At the r2SCAN level, Hf$_{6}$MnVN$_{2}$ (space group Amm2) (remark: doubtful: the cell and its end members may not have kept one structure) shows an alloy formation enthalpy from the Cmcm parent compounds Hf$_{3}$MnN and Hf$_{3}$VN of -72.23 meV atom⁻¹.